DFT results

PBEsol predicts that Pt_Ni in Al2CuNi (P4/mmm, no. 123) (x_Pt = 25%) has a density of states within about 0.4 eV of the Fermi level of 0.254 states/eV per atom.

PBEsol gives NiRuGeSi(010) (Pmn2_1, no. 31) (film thickness 16.5 Å) a calculated band gap of 0.00 eV.

PBEsol gives the (001) facet of CsI3 (caesium triiodide) (Pnma, no. 62) (film thickness 10.1 Å) a surface energy of 0.09 J/m2.

PBE+D3(BJ) gives neutral V_N (site 4 of 4) in Ge3Si3N8 (C2, no. 5) (28 atoms per supercell) a net spin moment of the cell of 0.990 μB and a largest spin moment on one atom of 0.142 μB.